crystal	case	functional	remark	reaction energy ΔE referenced to the isolated molecule and the bare glass, negative if favorable [eV]
borophosphosilicate glass (Si28B6P4O75, B:P:Si = 3:2:14)	reaction P-O + CH3OH → P-OCH3 + H-O of one molecule with one P-O bond, lowest found in a search over such bonds	PBE0-D3(BJ) on r2SCAN+rVV10 geometries	the same calculation in r2SCAN+rVV10 missed its lab check on reaction energies; the glass is a bond-switching model	-0.69